wurtzite-type CoO(0001) surface with a bridging OH coverage of 5.7 nm⁻² (model of the native oxide of Co), reaction O-H* + Mo(NMe2)4 → O-Mo(NMe2)3* + HNMe2 (Mo(NMe2)4 = tetrakis(dimethylamido)molybdenum), 1.40 nm² periodic slab model | r²SCAN+rVV10 | product-state length of the newly formed Mo–O bond 1.91 Å
hydroxylated α-cristobalite SiO₂(101) with 4.9 single silanols per nm², reaction O-MoCl4* + H2O → O-MoCl3(OH)* + HCl (co-reactant's ligand exchange; following O-H* + MoCl5 → O-MoCl4* + HCl; the grafted Mo is bonded to one O of the surface), 1.63 nm² simulation cell | r²SCAN+rVV10 | bond distance of the new Mo-O bond in the product state 1.90 Å | bond distance of the new H-O bond in the product state 0.97 Å
m-ZrO₂(-111) hydroxylated with 4.5 bridging OH nm⁻², reaction O-H* + MoCp2H2 → O-MoH(C5H5)2* + H2 (MoCp2H2 = bis(cyclopentadienyl)dihydridomolybdenum), 1.33 nm² periodic slab model | r²SCAN+rVV10 | product-state length of the newly formed Mo–O bond 2.09 Å
pristine amorphous HfO₂, reaction MoO2Cl2 → MoO2Cl* + Cl*, 1.19 nm² periodic slab model | r²SCAN+rVV10 (remark: one patch of a glass that a learned potential made; the path is probably at a poor site) | product-state length of the newly formed Mo–O bond 1.80 Å | product-state length of the newly formed Cl–Hf bond 2.43 Å